First-principles data

1. ordered In0.25Ga0.75P (Cm), under biaxial strain of +3.6% in the (100) plane: DFT (PBEsol) length of lattice vector a 12.81 Å, cell parameter along the b axis 4.057 Å, unit-cell edge length c 7.047 Å, density 4.131 g/cm^3, ⟨dNN⟩ 2.394 Å, minimum first-shell distance around P 2.353 Å
2. TiTaVSi6 (P2), under biaxial strain of +1% in the (100) plane: r2SCAN meta-GGA length of lattice vector a 4.663 Å, cell parameter along the b axis 6.543 Å, unit-cell edge length c 4.735 Å, density 5.949 g/cm^3, ⟨dNN⟩ 2.535 Å, minimum first-shell distance around Si 2.505 Å